DFT results

| Formula | Space group | Case | Functional | Remark | ΔE_sub [eV] |
|---|---|---|---|---|---|
| BaSe2S | P-42_1m, #113 | point defect Rb_Ba, on 1 of 8 sublattice sites | r²SCAN | - | 3.0 |
| Ba3Zr2TaO9 | P-3m1, #164 | point defect Hf_Zr, on 1 of 4 sublattice sites | PET-OMat-S (machine-learned potential) | - | -0.3 |
| NiBiF5 | C2/c, #15 | point defect Sn_Bi, on 1 of 4 sublattice sites | r²SCAN | not the ground state | 0.7 |
| diplatinum silicide | I4/mmm, #139 | point defect Pb_Si, on 1 of 8 sublattice sites | r2SCAN+SOC | - | 3.3 |
| YAuOSe | Cmme, #67 | point defect S_O, on 1 of 8 sublattice sites | HSE | doubtful: it includes the strain energy of another functional's geometry | 4.4 |
| orthorhombic copper zinc silicon sulfide | - | point defect Sb_Cu, on 1 of 8 sublattice sites | SevenNet-0 (machine-learned potential) | - | 1.9 |
| LaPt4Ag | F-43m, #216 | point defect Zn_Ag, on 1 of 8 sublattice sites | r²SCAN | - | -0.3 |
| ordered Sn0.5Ge0.5 | Cm, #8 | point defect Bi_Ge (next to 2 Ge and 2 Sn), on 1 of 18 sublattice sites | r2SCAN+SOC | doubtful: it includes the strain energy of another functional's geometry | 0.6 |
| ReSeTe | - | point defect As_Se (site 1 of 2) in a sheet, on 1 of 12 sublattice sites | GGA-PBEsol | - | 1.0 |
| orthorhombic dicobalt silicide | - | point defect Mn_Co (site 1 of 2), on 1 of 16 sublattice sites | HSE | doubtful: it includes the strain energy of another functional's geometry | -1.2 |
| Zr3Fe | Cmcm, #63 | point defect Ru_Fe, on 1 of 6 sublattice sites | AM05 | doubtful: it includes the strain energy of another functional's geometry | -0.4 |
| La3In4Ge | I4/mcm, #140 | point defect Tl_In, on 1 of 16 sublattice sites | r²SCAN | - | 0.2 |